{"formula": "cubic uranium trialuminide (UAl3)", "sg": "Pm-3m", "xc": "revPBE", "U spin magnetic moment ms [μ_B]": 2.10}